Calculated properties

At the HISS level, trigonal F6IrNa2 in #162 (at a pressure of 5 GPa) shows a magnetic moment of 0.11 μB per atom.
According to DFT (PBEsol), thortveitite-type As2Cu2O7 (-0.8% uniaxial deformation along [001]) has a magnetic moment of 0.16 μB per atom.
At the HSE06 hybrid DFT level, tetragonal NNd2O3Sc in #107 shows a magnetic moment of 0.86 μB per atom.
At the HSE03 level, monoclinic GdH2I4La in #12 shows a magnetic moment of 0.88 μB per atom.
At the r2SCAN meta-GGA level, tetragonal CrMo2N2Nb in #99 (+3% biaxial strain in (001), no Poisson relaxation) (remark: doubtful) shows a magnetic moment of 0.41 μB per atom.
At the DFT (PBEsol) level, orthorhombic Co2Cu3Ni2Pt in #69 shows a magnetic moment of 0.58 μB per atom.
According to DFT-LDA, monoclinic C2FeY2 in #12 (alternating spin-up and spin-down (100) planes) has a magnetic moment of 0.00 μB per atom.
According to PBEsol0, Tl3ErV2O8 in P-3m1 has a magnetic moment of 0.21 μB per atom.
According to BLYP, rhombohedral Al2Co3 in #166 has a magnetic moment of 0.50 μB per atom.
According to TASK, CaInVF6 in P312 has a magnetic moment of 0.22 μB per atom.
According to r2SCAN meta-GGA, orthorhombic CrF2MnO2 in #65 has a magnetic moment of 1.17 μB per atom.
According to PBEsol+SOC, UGeSe in I4/mmm (+0.5% uniaxial strain along [001]) (remark: doubtful) has a magnetic moment of 0.43 μB per atom.
According to DFT-LDA, a 2D sheet of CrS4Sb (remark: not the ground state) has a magnetic moment of 0.43 μB per atom.
At the r2SCAN meta-GGA level, triclinic C6H6Cl6FeO9Ru2 in #2 (at a pressure of 1 GPa) shows a magnetic moment of 0.13 μB per atom.
At the DFT (PBEsol) level, cubic CoGaHfRh in #216 shows a magnetic moment of 0.22 μB per atom.
When unstrained Co (close-packed cubic, Fm-3m) is measured, the saturation moment per atom is 1.7 μB. According to PBEsol+SOC, fcc Co (uniaxially strained by -3% along [001], zero transverse strain) has a magnetic moment of 1.58 μB per atom.
According to optPBE-vdW, V3Mn2ReCo3Pt3 in P-1 (+1.5% biaxial strain in the (100) plane) (remark: doubtful) has a magnetic moment of 0.28 μB per atom.
At the MS2 level, Ba2FePtO6 in Fm-3m shows a magnetic moment of 0.60 μB per atom.
According to r2SCAN meta-GGA, orthorhombic Au3CuEu2Sn4 in #21 has a magnetic moment of 1.38 μB per atom.
According to HSE06 hybrid DFT, NpCl3 in P63/m has a magnetic moment of 1.00 μB per atom.
At the DFT (PBEsol) level, orthorhombic MnPt2Zr in #47 (+1% biaxial strain in (001), no Poisson relaxation) (remark: not the ground state) shows a magnetic moment of 0.00 μB per atom.
At the DFT-LDA level, tetragonal MnNi12Pd3 in #123 shows a magnetic moment of 0.74 μB per atom.
According to MS-B86bl, orthorhombic AgAl4Mn3 in #47 has a magnetic moment of 0.90 μB per atom.
According to DFT-LDA, hexagonal IrNi5 in #189 (+0.75% equibiaxial strain in (0001)) has a magnetic moment of 0.58 μB per atom.